First-principles data

The (11-20) surface of LiSbO3 in R-3c (10.4 Å film) was studied in PBEsol, where its calculated min. direct gap equals 1.173 eV.
As measured, La2SiO5 (P21/c) has an optical gap of 4.94 eV (undoped, indirect Tauc plot, diffuse reflectance). Within BLYP, a substitutional Sc impurity at the La site (8-fold site) in La₂SiO₅ (lanthanum monosilicate) in P2₁/c (1 in 8) is found to have a calculated largest gap near EF of 4.074 eV and a calculated highest occupied to lowest unoccupied eigenvalue gap of 4.074 eV.
Within HSE06, a neutral Ge antisite on the S site (site 3 of 3) in a sheet of InGeS₃ (30-atom cell) is found to have a calculated largest gap near EF of 1.248 eV and a calculated highest occupied to lowest unoccupied eigenvalue gap of 1.248 eV.
As measured, undoped SiC (8H, P63mc) has a band gap of 2.86 eV (indirect, exciton gap). Pb substituting for Si (site 2 of 4) in 8H-SiC in P63mc (3.12% Pb) was studied in LDA, where its calculated largest gap near EF equals 1.497 eV and its calculated highest occupied to lowest unoccupied eigenvalue gap equals 1.497 eV.